* MoOI$_{3}$ adsorbed on Si-precovered Mo(110) with 14.3 Si atoms per nm², 1.12 nm² surface supercell: optB88-vdW//rev-vdW-DF2 (remark: the same calculation in rev-vdW-DF2 missed its lab check on clean surfaces; an adsorbed state may be short-lived) change in adsorption energy from the clean surface (positive if weaker) 3.70 eV
* CH$_{3}$O adsorbed on the Ru(0001) surface with 1.3 preadsorbed EtCp ligands per nm², 1.59 nm² surface supercell: r2SCAN+rVV10//rev-vdW-DF2 (remark: the same calculation in rev-vdW-DF2 missed its lab check on clean surfaces; the clean surface's cell may differ in width) change in adsorption energy from the clean surface (positive if weaker) 0.13 eV